DFT results

Task: estimate the r²SCAN+rVV10 result for La8Nb7VO32 (P2).
Answer: shear modulus 44 GPa and Young's modulus 116 GPa